Task: estimate the r2SCAN+rVV10 result for Si/Sr-doped Al₂O₃ glass (17 cation % Si and 5 cation % Sr) (remark: a learned potential made the glass; this method failed its lab check; its conductivities tend to be low).
Answer: vibrational thermal conductivity at 600 K in the Allen–Feldman model 1.52 W/m-K

Task: estimate the r2SCAN+rVV10 result for germanium-antimony-tellurium glass (19 at.% Ge, 49 at.% Sb and 32 at.% Te) (remark: a learned potential made the glass; this method failed its lab check; its conductivities tend to be low).
Answer: vibrational thermal conductivity at 600 K in the Allen–Feldman model 0.166 W/m-K

Q: What does r2SCAN+rVV10 give for amorphous Si73Ba21Y6 oxynitride with 60% N (remark: a learned potential made the glass; this method failed its lab check; its conductivities tend to be low)?
A: The vibrational thermal conductivity at 600 K in the Allen–Feldman model is 0.891 W/m-K.

Task: estimate the r2SCAN+rVV10 result for amorphous Sn66Ga34 oxide (remark: a learned potential made the glass; this method failed its lab check; its conductivities tend to be low).
Answer: vibrational thermal conductivity at 600 K in the Allen–Feldman model 0.929 W/m-K

Task: estimate the r2SCAN+rVV10 result for Ta-La-Nb-O glass (cation ratio Ta:La:Nb = 50:25:25) (remark: a learned potential made the glass; this method failed its lab check; its conductivities tend to be low).
Answer: vibrational thermal conductivity at 600 K in the Allen–Feldman model 0.774 W/m-K

Q: What does r2SCAN+rVV10 give for Sn-In-W-O glass (cation ratio Sn:In:W = 55:39:6) (remark: a learned potential made the glass; this method failed its lab check; its conductivities tend to be low)?
A: The vibrational thermal conductivity at 600 K in the Allen–Feldman model is 0.849 W/m-K.

Q: What does r2SCAN+rVV10 give for amorphous Si93N7 at 2.336 g/cm³ (remark: a learned potential made the glass; this method failed its lab check; its conductivities tend to be low)?
A: The vibrational thermal conductivity at 600 K in the Allen–Feldman model is 0.850 W/m-K.

Task: estimate the r2SCAN+rVV10 result for amorphous C67Si22H11 at 2.117 g/cm³ (remark: a learned potential made the glass; this method failed its lab check; its conductivities tend to be low).
Answer: vibrational thermal conductivity at 600 K in the Allen–Feldman model 1.20 W/m-K

Task: estimate the r2SCAN+rVV10 result for Hf-Ti-Ta-Zr-O glass (cation ratio Hf:Ti:Ta:Zr = 53:19:18:10) (remark: a learned potential made the glass; this method failed its lab check; its conductivities tend to be low).
Answer: vibrational thermal conductivity at 100 K in the Allen–Feldman model 0.395 W/m-K, vibrational thermal conductivity at 150 K in the Allen–Feldman model 0.552 W/m-K, vibrational thermal conductivity at 200 K in the Allen–Feldman model 0.673 W/m-K, vibrational thermal conductivity at 250 K in the Allen–Feldman model 0.763 W/m-K, vibrational thermal conductivity at 400 K in the Allen–Feldman model 0.913 W/m-K and vibrational thermal conductivity at 500 K in the Allen–Feldman model 0.961 W/m-K

Task: estimate the r2SCAN+rVV10 result for Si-La-Zr-O glass (cation ratio Si:La:Zr = 69:25:6) (remark: a learned potential made the glass; this method failed its lab check; its conductivities tend to be low).
Answer: vibrational thermal conductivity at 600 K in the Allen–Feldman model 0.809 W/m-K

Task: estimate the r2SCAN+rVV10 result for Si-Na-O glass (cation ratio Si:Na = 65:35) (remark: a learned potential made the glass; this method failed its lab check; its conductivities tend to be low).
Answer: vibrational thermal conductivity at 100 K in the Allen–Feldman model 0.435 W/m-K, vibrational thermal conductivity at 150 K in the Allen–Feldman model 0.581 W/m-K, vibrational thermal conductivity at 200 K in the Allen–Feldman model 0.679 W/m-K, vibrational thermal conductivity at 250 K in the Allen–Feldman model 0.748 W/m-K, vibrational thermal conductivity at 400 K in the Allen–Feldman model 0.872 W/m-K and vibrational thermal conductivity at 500 K in the Allen–Feldman model 0.918 W/m-K

Q: What does r2SCAN+rVV10 give for W-doped HfO₂ glass (22 cation % W) (remark: a learned potential made the glass; this method failed its lab check; its conductivities tend to be low)?
A: The vibrational thermal conductivity at 100 K in the Allen–Feldman model is 0.342 W/m-K, the vibrational thermal conductivity at 150 K in the Allen–Feldman model is 0.462 W/m-K, the vibrational thermal conductivity at 200 K in the Allen–Feldman model is 0.554 W/m-K, the vibrational thermal conductivity at 250 K in the Allen–Feldman model is 0.624 W/m-K, the vibrational thermal conductivity at 400 K in the Allen–Feldman model is 0.742 W/m-K and the vibrational thermal conductivity at 500 K in the Allen–Feldman model is 0.780 W/m-K.